Computed values

(101) face of α-cristobalite (SiO2) bearing 4.9 single silanols (≡Si–OH) per square nanometre, reaction O-Si(SiCl3)Cl2* + NH3 → O-SiCl2(NH2)* + SiHCl3 (co-reactant's ligand exchange; following O-H* + Si2Cl6 → O-Si(SiCl3)Cl2* + HCl; the grafted Si is bonded to one O of the surface; SiCl3 = trichlorosilyl), 1.63 nm² cell; transition-state theory on r2SCAN+rVV10 (remark: this method missed its lab check on barriers); log10 surface reaction rate constant (s⁻¹, from the adsorbed state, 300 °C): 2.4; log10 surface reaction rate constant (s⁻¹, from the adsorbed state, 400 °C): 3.9